DFT results

InTe, 2D form by DFT-HSE06 => calculated energy gap 2.34 eV
WSSe, 2D form, parallel bilayer, Se-on-S stacking by PBE+D3(BJ) => calculated energy gap 1.09 eV